## tausonite (SrTiO3), Fe_Ti, 1 in 8
mBJ results
net spin magnetic moment per cell: 2 μB
largest local magnetic moment (spin contribution): 1.550 μB

## Bi1 Ga1 S3, 2D sheet
DFT-PBEsol results
ionisation energy: 6.07 eV

## nitratine (NaNO3) in R-3c, no. 167, Mg_Na, 1 in 8
DFT (r2SCAN) results
a: 4.985 Å
c: 16.27 Å
average bond length at the dopant site (6 nearest neighbors): 2.105 Å
relative change in volume per atom: -3.019 %

## Hg1 Mg3 S3 Se1 in P3m1, no. 156, (11-20) facet, 10.3 Å film
WC results
calculated min. direct gap: 2.026 eV

## Hf2 O8 Ti1 Zr1 in Pm, no. 6, V_O (q = 0) (next to 1 Hf, 3 O and 2 Ti), 24-atom cell, from the pure elements
MACE-MPA-0+D3(BJ) (machine-learned potential) results
E_form: 4.34 eV

## PdAuSn8 in C222
PET-MAD-S 1.6 (machine-learned potential) results
remark: without LO-TO splitting
highest phonon wavenumber at q = 0 (without LO–TO splitting): 141 cm^-1

## Bi2 Te3 in R-3m, no. 166, Pb_Bi, 12.5% Pb
PBE+D3(BJ) results
a: 4.360 Å
c: 30.48 Å
average bond length at the dopant site (6 nearest neighbors): 3.191 Å
relative change in volume per atom: -0.557 %

## Ac4 Ge2 Hg1 Li1 in R-3m, no. 166, Ba_Ac (8-fold site), 25% Ba
rev-vdW-DF2 results
density of electronic states g(E) within roughly 0.4 eV on either side of the Fermi level: 0.801 states/eV per atom